First-principles data

At the DFT-HSE06 level, a F-for-O substitution (FO) in monoclinic ZrO2 (P2_1/c) (charge 0, spin 1/2, on the O site with 3 Zr at a mean 2.09 Å, about C1 symmetry, nucleus: Zr with 7 O at 2.07 to 2.29 Å, 3.32 Å from the atom with the most spin) (remark: not checked against measurements) shows a quadrupole coupling eQVzz/h of ⁹¹Zr of -22.0 MHz and a field-gradient asymmetry η of 0.18.